Simulation summary

Within HSE, a (010) film of Zn2AuCa (about 10 Å thick (on the ordered crystal's own axes)) is found to have a N(E) within ~0.2 eV of EF of 0.479 states/eV per atom.